{"compound": "tetragonal BaSrTi2O6", "space_group": "#123", "system": "(110) in-plane biaxial strain of -0.5%", "method": "r²SCAN", "out-of-plane strain normal to (110) [%]": 0.293}
{"compound": "Pd3PtSe4S4", "space_group": "P-1", "system": "+3% biaxial strain in the (001) plane, other dimensions held", "method": "PBEsol", "average distance from each atom to its closest neighbor [Å]": 2.313, "d_min(S–first shell) [Å]": 2.127, "distance from sulfur to the furthest atom in its first coordination sphere [Å]": 2.412}
{"compound": "tetragonal SiZr2TiO8", "space_group": "#115", "method": "MACE-MPA-0 (machine-learned potential)", "lowest q = 0 optical phonon frequency ν_opt (minus sign if imaginary) [cm⁻¹]": -169.1}
{"compound": "monoclinic ordered In0.4Ga0.6P", "space_group": "#5", "experimental value": "In0.4Ga0.6P (alloy, F-43m): band gap = 1.85 eV (approximate, 30-35 nm film made by In ion implantation into GaP(111) and annealing)", "method": "PBE+D3(BJ)", "computed band gap [eV]": 1.29}
{"compound": "cubic TiFe3N", "space_group": "#221", "method": "LDA", "mean density of states in a window of roughly ±0.2 eV centred on EF [states/eV per atom]": 0.940, "largest atomic spin magnetic moment [μ_B]": 0.000}
{"compound": "V2MoO8", "system": "2D slab, uniaxial ε = -0.5% along the shortest lattice translation", "method": "PBEsol", "remark": "doubtful", "IP [eV]": 8.25}
{"compound": "orthorhombic HfZr2SiO8", "space_group": "#47", "method": "HSE06@PBE", "computed smallest valence-to-conduction band gap at the same k-point [eV]": 3.564}
{"compound": "hexagonal Pt3Pd3GeSi2", "space_group": "#189", "method": "PET-OMat-S (machine-learned potential)", "polycrystalline shear modulus in the Voigt-Reuss-Hill approximation [GPa]": 47.48, "Hill Young's modulus EH [GPa]": 130.9, "elastic tensor component C11 [GPa]": 254.8, "elastic tensor component C12 [GPa]": 183.1, "elastic tensor component C13 [GPa]": 141.6, "elastic tensor component C33 [GPa]": 205.9}
{"compound": "rhombohedral ordered Sn0.25Si0.75", "space_group": "#160", "system": "uniaxial [11-20] strain of +1%", "method": "PET-OMAD-S (machine-learned potential)", "energy difference ΔE with respect to the unstrained lattice [meV atom⁻¹]": 0.627, "applied uniaxial stress (σ > 0 for tension) [GPa]": 0.891}
{"compound": "ordered Bi2S1.5Te1.5", "system": "2D slab", "method": "HSE06", "computed band gap [eV]": 1.41}
{"compound": "trigonal LuInGa2O6", "space_group": "#164", "method": "HSE06", "computed band gap [eV]": 3.61}
{"compound": "tetragonal Li5ZrNAs2", "space_group": "#123", "method": "r²SCAN", "remark": "doubtful: the k-mesh, or the interpolation on it, may be too coarse", "mean density of states in a window of roughly ±0.2 eV centred on EF [states/eV per atom]": 0.082}
{"compound": "trigonal Cu2OSe", "space_group": "#156", "method": "PBEsol", "theoretical density [g/cm³]": 6.280, "average distance from each atom to its closest neighbor [Å]": 2.016, "lattice constant a [Å]": 3.564, "unit cell dimension c [Å]": 16.02, "mean first-shell distance at the O site [Å]": 2.033}
{"compound": "cubic Ba2TiMnO6", "space_group": "#225", "method": "PBEsol", "remark": "not the ground state", "lowest q = 0 optical phonon frequency ν_opt (minus sign if imaginary) [cm⁻¹]": -90.90}
{"compound": "monoclinic Sc2GeSiO7", "space_group": "#8", "method": "revPBE", "remark": "doubtful: it includes the strain energy of another functional's geometry", "formation enthalpy [eV/atom]": -2.65}
{"compound": "W2SSe3", "space_group": "P-6m2", "method": "LDA", "formation enthalpy [eV/atom]": -0.66}